Calculated properties

Formula	Space group	System	Theory	Remark	Formation energy [eV]
Rh₂CuAgAl₈ intermetallic	P-1	neutral O interstitial, 24-atom cell, from the pure elements	DFT-PBEsol	-	-2.86
copper gallium tin selenide CuGaSnSe₄	I-4	neutral Se vacancy, 35-atom cell, from the pure elements	DFT-HSE06	doubtful: it includes the strain energy of another functional's geometry	1.87
Mg₄Zr₅ intermetallic	I4/mmm	neutral Zr vacancy (next to 6 Mg and 6 Zr), 27-atom cell, Zr-rich	DFT-r2SCAN	-	1.72
RbKSe5	Cm	neutral Rb interstitial, 28-atom cell, from the pure elements	DFT-HSE06	doubtful: it includes the strain energy of another functional's geometry	-0.12
TaMo7	P4/mmm	neutral Mo vacancy (site 1 of 4), 32-atom cell, Ta-rich	DFT-HSE06	doubtful: it includes the strain energy of another functional's geometry	4.76
Hf3Se4Te2	C2/m	neutral Hf vacancy (next to 6 Se), 27-atom cell, from the pure elements	MACE-MPA-0+D3(BJ) (machine-learned potential)	-	5.76
cadmium tin oxide Cd₂SnO₄	Pbam	neutral Sn vacancy, 28-atom cell, from the pure elements	optB88-vdW	doubtful: it includes the strain energy of another functional's geometry	10.54
niobium molybdenum nitride Nb₂Mo₃N₅	P-6m2	neutral Mo vacancy (site 2 of 2), 40-atom cell, from the pure elements	r2SCAN+SOC	doubtful: it includes the strain energy of another functional's geometry	0.61
In3Ga2Al3As8	Cm	neutral Al-on-In antisite (site 2 of 3), 48-atom cell, from the pure elements	DFT-HSE06	doubtful: it includes the strain energy of another functional's geometry	-0.70
FrLiMgTe2	I-4m2	neutral Li vacancy, 25-atom cell, from the pure elements	DFT-r2SCAN	-	3.03
As1 Bi3 Se2	C2/c	neutral Se vacancy (site 2 of 2), 36-atom cell, from the pure elements	DFT-PBEsol	doubtful	0.59
Y5Sc3Sb8	R-3m	neutral Sc-on-Y antisite (site 2 of 3), 32-atom cell, from the pure elements	MS-PBEl	doubtful: it includes the strain energy of another functional's geometry	0.40